* ordered Hf0.5Zr0.25Ti0.25N (#166), (11-20)-oriented surface, 6.3 Å thick: r²SCAN work function Φ 3.20 eV
* ordered Mg0.5Cd0.5GeP2 (#82): HSE calculated widest band gap in the vicinity of the Fermi level 2.175 eV, calculated energy gap between occupied and unoccupied states 2.175 eV
* Al2Pt3Nb (#123), (101)-oriented surface, 5.5 Å thick: HSE work function Φ 4.57 eV
* ordered AlP0.8As0.2 (#8), (010)-oriented surface, 3.9 Å thick: MACE-MPA-0 (machine-learned potential) surface energy per unit area 0.72 J/m²
* Cu2MgSiSe3Te (#8): GGA-PBEsol lowest q = 0 optical phonon frequency ν_opt (minus sign if imaginary) 48.04 cm-1
* Pd5Sn (C2/m), (110) surface, 10.8 Å film: MS1 DOS near EF (about ±0.2 eV) 0.788 states/eV per atom
* AlAg5 (#65), (010)-oriented surface, 6.0 Å thick: HISS DOS near EF (about ±0.2 eV) 0.360 states/eV per atom
* MnB2GeO6 (R-3), Sn substituting for B, 1 in 8: MS-PBEl (remark: doubtful: it includes the strain energy of another functional's geometry) substitution energy E_sub 6.27 eV